Calculated properties

At the DFT-r2SCAN level, Mn3TiSc2Si3 (Amm2) shows an atomic volume of 15.7 Å3/atom.
At the r2SCAN+rVV10 level, HfZn3PN5 (Cc) shows a magnetic moment per atom of 0.00 Bohr magnetons per atom.
According to r2SCAN+rVV10, CdNa4O3 (P21/c) has a magnetic moment per atom of 0.00 Bohr magnetons per atom.
According to DFT-HSE06, Si3N4 (trisilicon tetranitride) (P-3m1) has a computed energy band gap of 5.17 eV. In experiments on Si3N4 (amorphous), the band gap is 5.0 eV (stoichiometric).
According to r2SCAN+rVV10, HfP2Se7 (Fdd2) has a heat of formation of -0.47 eV atom⁻¹.
At the r2SCAN+rVV10 level, ZnAg4S3 (P21) shows a heat of formation of -0.29 eV atom⁻¹.
According to r2SCAN+rVV10, WSn2O4 (Pbcn) has a heat of formation of -1.64 eV atom⁻¹.
According to r2SCAN+rVV10, CuHgPCl (C2/m) has a mass density of 6.66 g cm⁻³ and a cohesive energy of 2.82 eV atom⁻¹.
According to PET-MAD, harmonic, on a structure that the potential relaxed and DFT didn't, Ca3SiSe5 (P21/m) has a lowest zone-center optical phonon frequency (MLIP, imaginary shown as negative) of 28 cm^-1, a MLIP highest zone-center phonon frequency without the non-analytical correction of 462 cm^-1, a lowest cell-doubling zone-boundary phonon frequency (MLIP, imaginary modes shown as negative) of 21 cm^-1, a largest imaginary phonon frequency from a machine-learning potential (given as negative, 0 if none) of 0 cm^-1, a MLIP maximum phonon frequency of 466 cm^-1 and an average phonon frequency from a machine-learning interatomic potential of 170 cm^-1.
At the r2SCAN+rVV10 level, MnRu2Se5 (Cmc21) shows a mass density of 7.23 g cm⁻³, an energy above the convex hull of competing phases of 56 meV/atom and a cohesive energy of 4.38 eV atom⁻¹.
At the DFT-r2SCAN level, the (010) surface of BiTaO5 (Cc) shows a surface energy γ of 0.81 J m⁻².
At the r2SCAN+rVV10 level, ZrZnBi2O6 (P21/c) shows a magnetic moment per atom of 0.00 Bohr magnetons per atom.